scalar-relativistic PBE0 gives the P + Br system (two neutral atoms in free space) (lowest state found, referenced to the free atoms) (remark: not checked against measurements) an interatomic potential at 1.1 Å of 66.04 eV, an interatomic potential at 1.2 Å of 42.63 eV, an interatomic potential at 1.3 Å of 26.51 eV, an interatomic potential at 1.4 Å of 15.65 eV, an interatomic potential at 1.5 Å of 8.457 eV and an interatomic potential at 1.6 Å of 3.779 eV.
scalar-relativistic ωB97M-V gives an isolated pair of neutral Kr and Ir atoms (lowest electronic state found, relative to the separate atoms) (remark: not checked against measurements) an interatomic potential at 0.8 Å of 591.3 eV, an interatomic potential at 0.9 Å of 364.9 eV and an interatomic potential at 1 Å of 228.1 eV.
scalar-relativistic PBE0 predicts that the Ir + Bi system (two neutral atoms in free space) (lowest state found, referenced to the free atoms) (remark: not checked against measurements) has an interatomic potential at 1 Å of 386.0 eV and an interatomic potential at 1.1 Å of 247.4 eV.
scalar-relativistic r2SCAN gives the Li + Se system (two neutral atoms in free space) (lowest state found, referenced to the free atoms) (remark: not checked against measurements) an interatomic potential at 1.4 Å of 3.507 eV, an interatomic potential at 1.5 Å of 1.494 eV, an interatomic potential at 1.6 Å of 0.086 eV, an interatomic potential at 1.8 Å of -1.678 eV and an interatomic potential at 2 Å of -2.645 eV.
scalar-relativistic PBE0 gives an isolated pair of neutral B and Au atoms (lowest electronic state found, relative to the separate atoms) (remark: not checked against measurements) an interatomic potential at 0.5 Å of 632.5 eV, an interatomic potential at 0.6 Å of 361.3 eV, an interatomic potential at 0.7 Å of 211.5 eV, an interatomic potential at 0.8 Å of 122.9 eV, an interatomic potential at 0.9 Å of 71.89 eV and an interatomic potential at 1 Å of 42.05 eV.
scalar-relativistic CCSD(T) gives the C + Ni system (two neutral atoms in free space) (lowest state found, referenced to the free atoms) (remark: not checked against measurements) an interatomic potential at 0.1 Å of 11827.4 eV, an interatomic potential at 0.125 Å of 8221.7 eV, an interatomic potential at 0.15 Å of 5965.6 eV, an interatomic potential at 0.2 Å of 3389.3 eV, an interatomic potential at 0.25 Å of 2080.4 eV and an interatomic potential at 0.3 Å of 1364.7 eV.
scalar-relativistic CCSD(T) predicts that the Ne + Ni system (two neutral atoms in free space) (lowest state found, referenced to the free atoms) (remark: not checked against measurements; less sure, as one determinant describes the pair poorly) has an interatomic potential at 2 Å of 0.610 eV.
scalar-relativistic PBE0 gives the Tc + Lu system (two neutral atoms in free space) (lowest state found, referenced to the free atoms) (remark: not checked against measurements) an interatomic potential at 0.8 Å of 587.5 eV, an interatomic potential at 0.9 Å of 344.7 eV, an interatomic potential at 1 Å of 204.0 eV, an interatomic potential at 1.1 Å of 121.9 eV, an interatomic potential at 1.2 Å of 73.01 eV and an interatomic potential at 1.3 Å of 43.23 eV.